DFT results

[PBE] Ag6InSn in Pmm2: lattice parameter a = 3.053 Å, lattice parameter b = 9.578 Å, cell length c = 5.419 Å
[PBEsol] GaVSe4 in I-4, Cd substituting for Ga, 20% Cd: lattice parameter a = 5.460 Å, cell length c = 10.17 Å, ⟨d⟩ from the doped site to its 4 NNs = 2.625 Å, relative variation of the volume per atom = 0.727 %